Calculated properties

NaH3Se2O6(10-1) surface (space group P2_1/c, No. 14), terminated by H (out of HO), with O, O (out of HO), O, NaHSe2, O and HO beneath, from the bulk band edges | DFT-r2SCAN | electron affinity 2.6 eV
Ba2MnSi2O7(010) surface (space group C2/c, No. 15), terminated by 2 Ba, with 2 O beneath, from the bulk band edges | DFT-HSE06 | electron affinity -1.0 eV
ordered Ba0.5Sr0.5TiO3(101) surface (space group P4/mmm, No. 123), terminated by a half-occupied layer of BaO, with TiO2 beneath, from the bulk band edges | DFT-r2SCAN | electron affinity 3.5 eV
LaI3(010) surface (space group Cmcm, No. 63), I-terminated, with 2 I beneath, from the bulk band edges | DFT-HSE06 | electron affinity 3.8 eV
Bi2Cu2O2TeSe(102) surface (space group P4mm, No. 99), Cu-terminated, with O and Se beneath, from the bulk band edges | DFT-r2SCAN | electron affinity 4.2 eV
Ca2BiVO6(010) surface (space group Cmc2_1, No. 36), terminated by a half-occupied layer of O, with VO beneath, from the bulk band edges | DFT-HSE06 | electron affinity 3.2 eV
CdZn4Se4S (space group Imm2), (100) surface, ending in CdZn4Se4S over CdZn4Se4S, from the bulk band edges | DFT-r2SCAN | electron affinity 4.2 eV
Be3N2 (space group P63/mmc), (10-11) surface, ending in half a plane of N over 2 Be, from the bulk band edges | DFT-HSE06 | electron affinity 1.0 eV
RbSm(CO3)2(11-1) surface (space group C2/c, No. 15), SmCO3-terminated, with O beneath, from the bulk band edges | DFT-HSE06 (remark: 4f levels left out) | electron affinity 0.8 eV
La3BiO7(011) surface (space group Cmcm, No. 63), O-terminated, with 2 O beneath, from the bulk band edges | DFT-r2SCAN | electron affinity 4.1 eV
FeB2O4(001) surface (space group P-1, No. 2), O-terminated, with B beneath, from the bulk band edges | r2SCAN+U | electron affinity 3.1 eV
ordered Sr0.2Ca0.8O(31-2) surface (space group C2/m, No. 12), SrCa4O5-terminated, with SrCa4O5 beneath, from the bulk band edges | DFT-HSE06 | electron affinity -0.3 eV